DFT results

According to r²SCAN, GdCo₄Sn₆(001) in No. 121 (remark: on (001), O next to Gd, H to Co and Gd) has an energy barrier for H₂O dissociation from the molecularly adsorbed state (r²SCAN) of 0.50 eV and a transition-state (TS) energy for H₂O splitting at the r2SCAN level of -0.294 eV.

At the r²SCAN level, the (010) surface of ScHf2Sb in Cmcm (remark: on (010), O next to Sc, H to Sb and Sc) shows an energy barrier for H₂O dissociation from the molecularly adsorbed state (r²SCAN) of 0.87 eV and a transition-state (TS) energy for H₂O splitting at the r2SCAN level of -0.039 eV.

According to r²SCAN, Cu₂ZrSn(112̄0) in No. 194 (remark: on (11−20), O next to Zr, H to Cu and Zr) has an energy barrier for H₂O dissociation from the molecularly adsorbed state (r²SCAN) of 0.56 eV, a transition-state (TS) energy for H₂O splitting at the r2SCAN level of -0.57 eV and an energy of dissociatively adsorbed H₂O with adjacent fragments, using the r²SCAN functional of -2.32 eV.

At the r²SCAN level, Ti₃TaN(100) in No. 221 (remark: on the TiTa side of (100), O nearest to Ta and Ti, H to Ta) shows an energy barrier for H₂O dissociation from the molecularly adsorbed state (r²SCAN) of 0.10 eV and a transition-state (TS) energy for H₂O splitting at the r2SCAN level of -0.782 eV.

At the r²SCAN level, Hf₂Ti₃Ge₄(100) in No. 14 (remark: on (100), O next to Hf and Ti, H to Ge and Ti) shows an energy barrier for H₂O dissociation from the molecularly adsorbed state (r²SCAN) of 0.20 eV and a transition-state (TS) energy for H₂O splitting at the r2SCAN level of -0.995 eV.

According to r²SCAN, Na₃InBi₂(211̄) in No. 14 (remark: on (21−1), O next to Na, H to Bi and Na) has an energy barrier for H₂O dissociation from the molecularly adsorbed state (r²SCAN) of 0.81 eV and a transition-state (TS) energy for H₂O splitting at the r2SCAN level of -0.002 eV.

According to r²SCAN, RuBe₃(112) in No. 139 (remark: on (112), nearest to Be) has an energy barrier for H₂O dissociation from the molecularly adsorbed state (r²SCAN) of 0.30 eV and a transition-state (TS) energy for H₂O splitting at the r2SCAN level of -0.238 eV.

At the r²SCAN level, the (103) surface of FeNi3Be2 in P4/mmm (remark: on (103), O next to Be, H to Ni) shows an energy barrier for H₂O dissociation from the molecularly adsorbed state (r²SCAN) of 0.55 eV.

According to r²SCAN, the (0001) surface of Hf5Ge3 in P63/mcm (remark: on the Hf side of (0001), next to Hf) has an energy barrier for H₂O dissociation from the molecularly adsorbed state (r²SCAN) of 0.09 eV, an energy of dissociatively adsorbed H₂O with adjacent fragments, using the r²SCAN functional of -3.33 eV and a transition-state (TS) energy for H₂O splitting at the r2SCAN level of -0.947 eV.

According to r²SCAN, Mn₃Ga₂Al₂(112) in No. 12 (remark: on (112), nearest to Al) has an energy barrier for H₂O dissociation from the molecularly adsorbed state (r²SCAN) of 0.80 eV, a dissociative adsorption barrier of gas-phase H₂O (r2SCAN) of 0.42 eV and a transition-state (TS) energy for H₂O splitting at the r2SCAN level of 0.42 eV.

According to r²SCAN, Ti₂P(112̄1) in No. 189 (remark: on the second side of (11−21), next to Ti) has an energy barrier for H₂O dissociation from the molecularly adsorbed state (r²SCAN) of 0.12 eV, an energy of dissociatively adsorbed H₂O with adjacent fragments, using the r²SCAN functional of -3.93 eV and a transition-state (TS) energy for H₂O splitting at the r2SCAN level of -1.293 eV.

At the r²SCAN level, LaRu₄B₄(110) in No. 86 (remark: on (110), O next to La, H to La and Ru) shows an energy barrier for H₂O dissociation from the molecularly adsorbed state (r²SCAN) of 0.40 eV, an energy of dissociatively adsorbed H₂O with adjacent fragments, using the r²SCAN functional of -1.83 eV and a transition-state (TS) energy for H₂O splitting at the r2SCAN level of -0.762 eV.

According to r²SCAN, Hf₁₁N₁₂(23̄0) in No. 2 (remark: on (2−30), O next to Hf, H to Hf and N) has an energy barrier for H₂O dissociation from the molecularly adsorbed state (r²SCAN) of 0.06 eV and a transition-state (TS) energy for H₂O splitting at the r2SCAN level of -0.854 eV.

According to r²SCAN, the (11-21) surface of Co6Si2B in P-62m (remark: on the CoB side of (11−21), O next to Co, H to B and Co) has an energy barrier for H₂O dissociation from the molecularly adsorbed state (r²SCAN) of 0.78 eV, a dissociative adsorption barrier of gas-phase H₂O (r2SCAN) of 0.18 eV and a transition-state (TS) energy for H₂O splitting at the r2SCAN level of 0.181 eV.

According to r²SCAN, Dy₃Cu₆Sn₅(011) in No. 71 (remark: on the DyCuSn side of (011), O next to Dy, H to Cu and Dy) has an energy barrier for H₂O dissociation from the molecularly adsorbed state (r²SCAN) of 0.57 eV, an energy of dissociatively adsorbed H₂O with adjacent fragments, using the r²SCAN functional of -1.56 eV and a transition-state (TS) energy for H₂O splitting at the r2SCAN level of -0.409 eV.

According to r²SCAN, Heusler Co₂FeSn(110) (remark: on (110), next to Co and Fe) has an energy barrier for H₂O dissociation from the molecularly adsorbed state (r²SCAN) of 0.55 eV, a dissociative adsorption barrier of gas-phase H₂O (r2SCAN) of 0.15 eV, an energy of dissociatively adsorbed H₂O with adjacent fragments, using the r²SCAN functional of -0.91 eV and a transition-state (TS) energy for H₂O splitting at the r2SCAN level of 0.154 eV.

According to r²SCAN, Ta₅Si₃N(112̄2) in No. 193 (remark: on (11−22), O next to Ta, H to N and Ta) has an energy barrier for H₂O dissociation from the molecularly adsorbed state (r²SCAN) of 0.41 eV and a transition-state (TS) energy for H₂O splitting at the r2SCAN level of -0.573 eV.

According to r²SCAN, GdIn(110) in No. 123 (remark: on (110), nearest to Gd and In) has an energy barrier for H₂O dissociation from the molecularly adsorbed state (r²SCAN) of 0.61 eV and a transition-state (TS) energy for H₂O splitting at the r2SCAN level of -0.26 eV.

According to r²SCAN, the (20-1) surface of RuGe2 in C2/m (remark: on (20−1), next to Ge) has an energy barrier for H₂O dissociation from the molecularly adsorbed state (r²SCAN) of 0.46 eV, a dissociative adsorption barrier of gas-phase H₂O (r2SCAN) of 0.20 eV, an energy of dissociatively adsorbed H₂O with adjacent fragments, using the r²SCAN functional of -0.54 eV and a transition-state (TS) energy for H₂O splitting at the r2SCAN level of 0.199 eV.

At the r²SCAN level, Na₃SnSb₃(201) in No. 8 (remark: on the NaSn side of (201), O next to Na, H to Na and Sb) shows an energy barrier for H₂O dissociation from the molecularly adsorbed state (r²SCAN) of 0.63 eV, a dissociative adsorption barrier of gas-phase H₂O (r2SCAN) of 0.06 eV and a transition-state (TS) energy for H₂O splitting at the r2SCAN level of 0.058 eV.

According to r²SCAN, the (001) surface of SmCo4Sn6 in I-42m (remark: on (001), O next to Sm, H to Co and Sm) has an energy barrier for H₂O dissociation from the molecularly adsorbed state (r²SCAN) of 0.56 eV and a transition-state (TS) energy for H₂O splitting at the r2SCAN level of -0.224 eV.

According to r²SCAN, Ta₄GeB(102) in No. 124 (remark: on (102), O next to Ta, H to Ge and Ta) has an energy barrier for H₂O dissociation from the molecularly adsorbed state (r²SCAN) of 0.34 eV and a transition-state (TS) energy for H₂O splitting at the r2SCAN level of -0.885 eV.

According to r²SCAN, the (101) surface of HfIn in P4/mmm (remark: on (101), next to Hf) has an energy barrier for H₂O dissociation from the molecularly adsorbed state (r²SCAN) of 0.42 eV, an energy of dissociatively adsorbed H₂O with adjacent fragments, using the r²SCAN functional of -2.49 eV and a transition-state (TS) energy for H₂O splitting at the r2SCAN level of -0.395 eV.

At the r²SCAN level, Cu₃AsSe₃S(201̄) in No. 8 (remark: on the Cu2SeS side of (20−1), O next to Cu, H to S) shows an energy barrier for H₂O dissociation from the molecularly adsorbed state (r²SCAN) of 1.16 eV, a dissociative adsorption barrier of gas-phase H₂O (r2SCAN) of 0.66 eV, an energy of dissociatively adsorbed H₂O with adjacent fragments, using the r²SCAN functional of 0.64 eV and a transition-state (TS) energy for H₂O splitting at the r2SCAN level of 0.658 eV.

According to r²SCAN, NiRh₃Zn₄(110) in No. 123 (remark: on (110), O next to Ni, H to Rh) has an energy barrier for H₂O dissociation from the molecularly adsorbed state (r²SCAN) of 0.70 eV, a dissociative adsorption barrier of gas-phase H₂O (r2SCAN) of 0.28 eV and a transition-state (TS) energy for H₂O splitting at the r2SCAN level of 0.284 eV.

At the r²SCAN level, Tb₄Bi₃Te(001) in No. 139 (remark: on the TbBi side of (001), O next to Tb, H to Bi and Tb) shows an energy barrier for H₂O dissociation from the molecularly adsorbed state (r²SCAN) of 1.04 eV, a dissociative adsorption barrier of gas-phase H₂O (r2SCAN) of 0.15 eV, an energy of dissociatively adsorbed H₂O with adjacent fragments, using the r²SCAN functional of -0.41 eV and a transition-state (TS) energy for H₂O splitting at the r2SCAN level of 0.15 eV.

According to r²SCAN, the (011) surface of La3Mn4Sn4 in Immm (remark: on (011), O next to La, H to La and Sn) has an energy barrier for H₂O dissociation from the molecularly adsorbed state (r²SCAN) of 0.48 eV and a transition-state (TS) energy for H₂O splitting at the r2SCAN level of -0.414 eV.

At the r²SCAN level, the (130) surface of HfTi2AlN in Cmcm (remark: on (130), O nearest to Hf, H to Al) shows an energy barrier for H₂O dissociation from the molecularly adsorbed state (r²SCAN) of 0.11 eV and a transition-state (TS) energy for H₂O splitting at the r2SCAN level of -0.82 eV.

According to r²SCAN, Zr₃GeSi(131) in No. 65 (remark: on (131), O next to Zr, H to Ge and Zr) has an energy barrier for H₂O dissociation from the molecularly adsorbed state (r²SCAN) of 0.18 eV and a transition-state (TS) energy for H₂O splitting at the r2SCAN level of -1.141 eV.

At the r²SCAN level, NiSi₃(100) in No. 11 (remark: on (100), nearest to Si) shows an energy barrier for H₂O dissociation from the molecularly adsorbed state (r²SCAN) of 0.64 eV, a dissociative adsorption barrier of gas-phase H₂O (r2SCAN) of 0.30 eV and a transition-state (TS) energy for H₂O splitting at the r2SCAN level of 0.296 eV.

At the r²SCAN level, Fe₂Ni₅Ga(110) in No. 69 (remark: on (110), O next to Fe, H to Fe and Ni) shows an energy barrier for H₂O dissociation from the molecularly adsorbed state (r²SCAN) of 0.82 eV, a dissociative adsorption barrier of gas-phase H₂O (r2SCAN) of 0.26 eV and a transition-state (TS) energy for H₂O splitting at the r2SCAN level of 0.26 eV.

At the r²SCAN level, Y₄Cu₂AuSb₈(101) in No. 121 (remark: on (101), O next to Y, H to Sb and Y) shows an energy barrier for H₂O dissociation from the molecularly adsorbed state (r²SCAN) of 0.78 eV and a transition-state (TS) energy for H₂O splitting at the r2SCAN level of -0.227 eV.